Formula  System  Theory  Remark  Average N-Si ICOHP for added N bonded to 3 Si (at least one of them more than 0.6 Å above the N) [eV]  ICOBI_avg(N–Si) for introduced N bound to 3 Si (the highest of them more than 0.6 Å above that N)
initially bare Si(100), with buckled dimers (p(2×2)), after adsorbing 1.7 N per nm²  1.18 nm² cell  r²SCAN+rVV10  a rebuilt layer, which a real surface needn't reach; from a provisional projection  -7.32  0.85